DFT results

| Formula | Symmetry | Case | Method | Remark | Result | measured |
|---|---|---|---|---|---|---|
| cubic AgAlRuTa | F-43m | - | MACE-MPA-0 (machine-learned potential) | without LO-TO splitting | highest optical phonon frequency at Γ 235 cm⁻¹ | - |
| AlC2Ti3 MAX phase | - | under +1.5% shear between [1-100] and [0001] | r2SCAN | - | computed Eg 0.00 eV | unstrained AlC2Ti3 (MAX phase, P63/mmc): band gap 0 eV (a metal, no gap) |
| orthorhombic Fe4O5 | Cmcm | - | HSE06 | not the ground state | E_form -1.58 eV per atom | - |
| trigonal C5Si2Ta2Ti | P3m1 | P3m1 configuration, 40% heteroatomic pairs | RPA@r2SCAN | - | energy relative to the P3m1 ordering with 20% unlike pairs 43.15 meV per atom | - |